Simulation summary

DFT (PBEsol) run on hydroxylated α-cristobalite SiO2(101) (single silanols, 4.9 OH/nm²), band of the O-H stretch of hydrogen-bonded OH bonded to Si (the higher in wavenumber of 2 such; one mode per cell) at the reacting site after the step O-H* + Hf(OMe)4 → O-Hf(OMe)3* + MeOH, simulation cell of 1.6 nm² (remark: the product may have lower forms) finished: average length of the stretching bonds = 0.997 Å